Computed values

1. Ti$_4$InPbN$_2$ [P$\bar{6}$m2, #187]: PBEsol atomic volume 14.5 Å³ per atom